Simulation summary

According to DD-RSH-CAM, the Cs_{Rb} defect in alpha-RbN3 (No. 140) (1-in-8 replacement) has a theoretical widest gap near the Fermi level of 7.730 eV and a theoretical gap between filled and empty levels of 7.730 eV.